HfN in Fm-3m, free-standing 0.23 nm thick (100) film, 1 atomic layer, 300 K, current along [001] by PBEsol + non-self-consistent spin-orbit coupling on rescaled r2SCAN geometries (remark: not checked against measurements; functionals differ widely on its moments) -> width-normalised ballistic conductance for a chemical potential shift of -0.2 eV 2.98 G₀/nm, width-normalised ballistic conductance for a chemical potential shift of -0.1 eV 3.48 G₀/nm, width-normalised ballistic conductance for a chemical potential shift of +0.1 eV 4.63 G₀/nm, width-normalised ballistic conductance for a chemical potential shift of +0.2 eV 5.07 G₀/nm
the reaction CH2CHCHCH* + O* → CH2CHCCH* + OH* on Rh(100) by RPBE//rev-vdW-DF2 (remark: not checked against measurements) -> energy of reaction with all species adsorbed separately -0.38 eV